Calculated properties

Task: estimate the r2SCAN shifted to the HSE06 gap + spin-orbit coupling result for K5TlBr6 (C2/m).
Answer: energy at which direct absorption first reaches 1 per micrometre 4.67 eV, theoretical absorption onset energy minus bandgap 0.00 eV, energy at which direct absorption first reaches 10 per micrometre 4.72 eV, coefficient of direct absorption for 589 nm light 0.00 per μm and η_max of an ideal 0.5 μm thick solar cell (direct transitions only) 0.0 %